Crystal  Symmetry  Theory  Remark  Result
scheelite CaWO4  -  HSE06  -  calculated energy band gap 5.66 eV
Cu2CdSnSe2S2  C2  r2SCAN  -  κ_lat along the a axis at room temperature from the phonon Boltzmann equation in r2SCAN 4.14 W/(m·K); lattice contribution to the thermal conductivity along b at room temperature (Boltzmann transport, r2SCAN meta-GGA) 4.23 W/(m·K); c-axis κ_lat at room temperature from first-principles Boltzmann transport (r²SCAN) 4.58 W/(m·K); phonon mean free path at 50% cumulative lattice thermal conductivity at room temperature (BTE, r2SCAN) 153.5 nm; Tr(κL)/3 of the isotopically pure material at room temperature (BTE, r2SCAN functional) 4.29 W/(m·K); 4-phonon to total scattering rate ratio for heat-carrying modes (phonon BTE, r2SCAN, 300 K) 17.3 %
Lu2NS  P63/mmc  r2SCAN  -  logarithmic average phonon frequency ω_log in r2SCAN 22.6 meV; λL (clean limit, r2SCAN) 59 nm; coherence length ξ of the defect-free superconductor calculated with the r2SCAN functional 196 nm; superconducting gap variation over the Fermi surface (r2SCAN) 52 %; r2SCAN product λ⟨ω²⟩ of EPC constant and mean square phonon frequency 530 meV²
Ni2V2O7  P21/c  Boltzmann equation in r2SCAN  without scattering by spins  lattice thermal conductivity anisotropy ratio κ_max/κ_min at room temperature (BTE, r2SCAN) 1.21; κ_lat along the lowest-conductivity axis (T = 300 K, BTE, r²SCAN) 7.83 W/(m·K); r2SCAN BTE lattice thermal conductivity at room temperature, averaged over x, y and z 8.86 W/(m·K); average lattice thermal conductivity at room temperature for a grain size of 50 nm (r2SCAN) 4 W/(m·K)
Ag2SnF8 (001)  C2/m  r2SCAN+rVV10  -  E_vac − E_VBM 7.60 eV
In2V2O7  Fd-3m  r2SCAN+U+rVV10  -  maximum local magnetic moment 0.82 μ_B; μ_0M_s 0.20 T; energy of the lowest non-ferromagnetic order relative to the ferromagnetic state 3 meV per magnetic atom
Ti8C3N4  C2/m  r2SCAN  -  bulk modulus B 256 GPa
Mn7F16 (11-23)  R-3  r2SCAN  -  E_vac − E_VBM 5.83 eV